| formula | space group | system | functional | remark | mean atomic volume [Å³ per atom] |
|---|---|---|---|---|---|
| Ga₂Si₂Y | P-3m1, No. 164 | - | HSE | - | 20.2 |
| BiCsF₆K | P3m1, No. 156 | - | GGA-PBEsol | - | 18.6 |
| CuRhScSi₂ | I-4m2, No. 119 | - | r²SCAN | - | 14.9 |
| P₅Y | P2₁/m, No. 11 | under uniaxial strain of -1.6% in the [010] direction | HSE | - | 20.1 |
| BaBi2Al2O7 | R32 | +0.75% biaxial strain in the (0001) plane | GGA-PBEsol | - | 17.7 |
| GaAl2NP2 | Imm2 | at 6 GPa | PET-OMAD-S+D3(BJ) (machine-learned potential) | - | 15.5 |
| CCuNSe | R3m, No. 160 | - | WC | - | 19.9 |
| Ag₂CaS₄Sn | I-42m, No. 121 | - | SevenNet-0+D3(BJ) (machine-learned potential) | doubtful: it relaxed to a cell whose proportions differ from the given one's by over 8% | 24.7 |